Computed values

formula; space group; functional; calculated minimum direct energy gap [eV]
LiSrYS3; C2/m, No. 12; HSE06; 2.79